Task: estimate the r2SCAN result for Ba5TaMo4O9F21 [P1].
Answer: cell volume per atom 14.6 Å³ per atom

Q: What does r2SCANh give for Ge2MoN4 [P6_3/mmc, #194]?
A: The cell volume per atom is 11.4 Å³ per atom.

Task: estimate the HSE06 result for Sm2Mo3O12 [C2/c].
Answer: cell volume per atom 14.2 Å³ per atom

Q: What does r2SCAN give for Na3Sc2V3O12 garnet?
A: The cell volume per atom is 12.4 Å³ per atom.

Q: What does r2SCAN give for CsSc2PaS4 [P-6m2, #187]?
A: The cell volume per atom is 22.6 Å³ per atom.

Q: What does PBEsol give for Ca2CuAl2Si3 [P3m1, #156]?
A: The cell volume per atom is 20.2 Å³ per atom.

Q: What does r2SCAN give for MgZr8Al2Pb3SnN4 [P3m1, #156]?
A: The cell volume per atom is 18.8 Å³ per atom.

Task: estimate the r2SCAN result for Au3Zn2Al [P-3m1, #164].
Answer: cell volume per atom 15.7 Å³ per atom

Task: estimate the r2SCAN+rVV10 result for KSc2O2N [P-3m1].
Answer: cell volume per atom 12.8 Å³ per atom

Q: What does r2SCAN give for NaBaTeF [P4/nmm]?
A: The cell volume per atom is 27.6 Å³ per atom.

Task: estimate the r2SCAN result for Ir3Al3Ge4 [Im-3m, #229].
Answer: cell volume per atom 16.5 Å³ per atom

Q: What does r2SCAN give for Ga2Al4O9 [P-3c1, #165]?
A: The cell volume per atom is 8.9 Å³ per atom.

Task: estimate the r2SCAN result for YThHfN3 [P3m1, #156].
Answer: cell volume per atom 14.2 Å³ per atom

Q: What does HSE06 give for Mg23OsMo8O48 [R3]?
A: The cell volume per atom is 10.5 Å³ per atom.

Task: estimate the r2SCAN result for Cs7Pd12S16 [Pmm2, #25].
Answer: cell volume per atom 27.7 Å³ per atom

Q: What does HSE06 give for CaLaSiO3N [Pnma]?
A: The cell volume per atom is 15.0 Å³ per atom.